amorphous In-Zn oxide (In:Zn = 2:1), O atom (bonded to 4 In; 3.27 Å from the defect) at an O vacancy with one H 4.4 Å away (charge -1; as H on metal; the missing O was bonded to 2 In and 2 Zn; the metals nearest to the vacant site are In at 1.8 Å, In at 2.0 Å, Zn at 2.2 Å, Zn at 3.2 Å and In at 3.5 Å)
functional: r2SCAN
remark: not checked against measurements; a learned potential made the glass; the structure isn't a minimum in HSE06; it may ionize in a larger cell; metals trap two of the electrons, and in HSE06 such forms are almost never as stable as charge +1; without the cell's charged background, about 0.2 eV higher per unit of positive charge; with the core hole its sign may differ
initial-state O 1s binding-energy shift (relative to its element's mean in the defect-free film): -0.24 eV
initial-state O 1s binding-energy shift (relative to the same atom without the defect): -0.01 eV

a-InGaO (In:Ga = 2:1), O atom (bonded to 2 In and 1 Ga; 3.93 Å from the defect) at interstitial H (charge +1; as a hydroxyl; nearest metals In at 2.4 Å, In at 2.4 Å, In at 3.0 Å, Ga at 3.1 Å and Ga at 3.1 Å)
functional: r2SCAN
remark: not checked against measurements; a learned potential made the glass; without the cell's charged background, about 0.2 eV higher per unit of positive charge; with the core hole its sign may differ
initial-state O 1s binding-energy shift (relative to its element's mean in the defect-free film): -0.42 eV
initial-state O 1s binding-energy shift (relative to the same atom without the defect): -0.02 eV

a-InZnO (In:Zn = 1:3), O atom (bonded to 3 In and 1 Zn; 2.88 Å from the defect) at interstitial H (charge -1; as H on metal; nearest metals Zn at 1.6 Å, In at 1.9 Å, Zn at 2.4 Å, Zn at 3.1 Å and Zn at 3.4 Å)
functional: r2SCAN
remark: not checked against measurements; a learned potential made the glass; usually not the lowest form at this charge; without the cell's charged background, about 0.2 eV higher per unit of positive charge; with the core hole its sign may differ
initial-state O 1s binding-energy shift (relative to its element's mean in the defect-free film): 0.04 eV
initial-state O 1s binding-energy shift (relative to the same atom without the defect): -0.02 eV

a-InGaO (In:Ga = 1:2), O atom (bonded to 1 In and 2 Ga; 3.83 Å from the defect) at interstitial H (charge -1; as a hydroxyl; nearest metals Ga at 2.5 Å, Ga at 2.6 Å, In at 2.6 Å, Ga at 2.8 Å and In at 2.8 Å)
functional: r2SCAN
remark: not checked against measurements; a learned potential made the glass; metals trap two of the electrons, and in HSE06 such forms are almost never as stable as charge +1; includes a lasting rearrangement of the glass; without the cell's charged background, about 0.2 eV higher per unit of positive charge; with the core hole its sign may differ
initial-state O 1s binding-energy shift (relative to its element's mean in the defect-free film): 0.22 eV
initial-state O 1s binding-energy shift (relative to the same atom without the defect): 0.01 eV

a-InGaZnO (In:Ga:Zn = 3:1:1), O atom (bonded to 2 In and 1 Zn; 2.59 Å from the defect) at interstitial H (charge -1; as a hydroxyl; nearest metals Zn at 2.5 Å, In at 2.6 Å, In at 2.6 Å, Ga at 2.6 Å and In at 2.9 Å)
functional: r2SCAN
remark: not checked against measurements; a learned potential made the glass; metals trap two of the electrons, and in HSE06 such forms are almost never as stable as charge +1; includes a lasting rearrangement of the glass; without the cell's charged background, about 0.2 eV higher per unit of positive charge; with the core hole its sign may differ
initial-state O 1s binding-energy shift (relative to its element's mean in the defect-free film): -0.46 eV
initial-state O 1s binding-energy shift (relative to the same atom without the defect): 0.14 eV